Q: What does DFT (PBEsol) give for CaMoS4 (space group I41/a)?
A: The mean atomic volume is 23 Å³ per atom.

Q: What does SevenNet-l3i5 (machine-learned potential) give for Na2Au2SnPbO4 (space group C2) (remark: doubtful: it relaxed to a cell whose proportions differ from the given one's by over 8%)?
A: The formation energy per atom is -1.0 eV atom⁻¹.

Q: What does DFT (PBEsol) give for BaSnF6 (space group Fm-3m)?
A: The mean atomic volume is 23 Å³ per atom.

Q: What does DFT (PBEsol) give for dhcp copper (remark: doubtful)?
A: The mean Fermi speed is 9.795 10⁵ m/s.

Q: What does DFT (PBEsol) give for ScRh3B2 (space group P6/mmm)?
A: The DOS near EF (about ±0.4 eV) is 0.437 states/eV per atom.

Q: What does DFT (r2SCAN) give for vacancy-ordered double perovskite cesium tellurium iodide?
A: The lowest zone-center optical phonon frequency (negative if imaginary) is 12.91 cm-1, the ε∞ (isotropic average) is 4.795, the direction-averaged n(0) is 2.190 and the birefringence n∥ − n⊥ relative to the optic axis is 0.000.

Q: What does WC give for FeTeSe (space group Pmn21) (remark: doubtful: the gap is so narrow that the bands may be crossed or inverted)?
A: The computed lowest direct bandgap is 0.566 eV.

Task: estimate the hybrid DFT (HSE06) result for BaSrPtI (space group P21/m).
Answer: DOS near EF (about ±0.2 eV) 0.305 states/eV per atom